According to DFT-HSE06, the (010) surface of CaNi2P4 (Fddd) (9.2 Å film) has a DOS near E_F (about ±0.2 eV) of 0.278 states/eV per atom.
At the DFT-PBEsol level, a thin film exposing the (001) face of copper(II) orthovanadate (slab thickness of about 12 Å) shows a DOS near E_F (about ±0.2 eV) of 0.387 states/eV per atom, a spin polarization ratio near the Fermi energy of -72.85 % and a largest single-site spin moment (m_max) of 0.477 μB.
At the DFT-r2SCAN level, Mg6RhBi2 (P-62m, hexagonal) (remark: doubtful) shows a DOS near E_F (about ±0.2 eV) of 0.249 states/eV per atom.
At the DFT-r2SCAN level, Ti3Ni2 (P4/mmm, tetragonal) shows a DOS near E_F (about ±0.2 eV) of 1.153 states/eV per atom.
According to DFT-PBEsol, the (1 1 0) surface plane of MgYCu2 (Fm-3m, cubic) (d_slab = 11.6 Å) has a DOS near E_F (about ±0.2 eV) of 0.781 states/eV per atom.
At the DFT (LDA) level, SrAgCu (P-6m2) shows a DOS near E_F (about ±0.2 eV) of 0.372 states/eV per atom and an average electron speed at the Fermi level of 7.490 10⁵ m/s.
According to DFT (LDA), the (1 0 0) surface plane of indium bismuthide (P4/nmm, tetragonal) (d_slab = 12.2 Å) (remark: doubtful) has a DOS near E_F (about ±0.2 eV) of 0.527 states/eV per atom.
At the DFT-r2SCAN level, a thin film exposing the (001) face of Ir6NiGa5 (parent-cubic {110} orientation, thickness of about 13 Å, with replacement of the outermost gallium by indium) shows a DOS near E_F (about ±0.2 eV) of 0.366 states/eV per atom, a spin polarization ratio near the Fermi energy of -9.19 % and a largest single-site spin moment (m_max) of 1.001 μB.
At the DFT-r2SCAN level, the (1 0 0) surface plane of CaAg2Zn2 (I4/mmm, tetragonal) (d_slab = 8.2 Å) (remark: doubtful) shows a DOS near E_F (about ±0.2 eV) of 0.449 states/eV per atom.
At the r²SCAN+rVV10 level, the (1 0 0) surface plane of LaNiRuGe2 (I-4m2, tetragonal) (d_slab = 8.1 Å) (remark: doubtful: the cells may differ in a second way, such as a distortion that only some of them made, so their differences needn't come from the stated change) shows a DOS near E_F (about ±0.2 eV) of 0.527 states/eV per atom.
At the HSEsol+SOC level, the (0001) surface plane of Ta2Mo5 (R-3m, rhombohedral) (d_slab = 19.3 Å) shows a DOS near E_F (about ±0.2 eV) of 0.435 states/eV per atom.
According to DFT-r2SCAN, AgBrCl (Cm, monoclinic) has a DOS near E_F (about ±0.2 eV) of 0.734 states/eV per atom and an average electron speed at the Fermi level of 3.185 10⁵ m/s.